PBE+U predicts that Ag$_5$MnAsO$_6$ (P$\bar{3}$1c) has an energy of formation of -0.98 eV per atom.

revPBE gives ordered Hg$_{0.5}$Cd$_{0.5}$S$_{0.5}$Se$_{0.5}$ (Pmm2) a shear modulus (Hill average) of 13.58 GPa, a Young's modulus (Hill average) of 37.01 GPa, a Poisson's ratio (Hill average) of 0.362, a longitudinal speed of sound in a polycrystal of 3.240 km/s, a transverse speed of sound in a polycrystal of 1.506 km/s and an elastic Debye temperature of 163.6 K.

DFT (PBE) predicts that Nb4S3Se5 (P3m1) (remark: doubtful: the average over energy may be far from the value at the Fermi level itself, and can even change the other way) has a density of states within about 0.4 eV of the Fermi level of 0.703 states/eV per atom.

optB88-vdW predicts that ordered PtMoSe$_{2.5}$Te$_{1.5}$ (P3m1) has a density of states within about 0.4 eV of the Fermi level of 0.428 states/eV per atom.